Computed values

When Ta2O5 (phase not stated) is measured, the band gap is 4.2 eV (300 K). With HSE06@PBE, we obtain for tantalum(V) oxide (#139) a computed band-gap energy of 3.47 eV.
With LDA, we obtain for GaB5N3P3 (P-6m2) (at 1.5 GPa) a computed band-gap energy of 0.49 eV.
Calculations on Br2 Cl2 Mn1 Zn1 (#12) with LDA (VWN)+U yield a computed band-gap energy of 2.39 eV.
Calculations on Ca2 O9 Sr1 Ti3 (#38) with GGA-PBE yield a computed band-gap energy of 2.10 eV.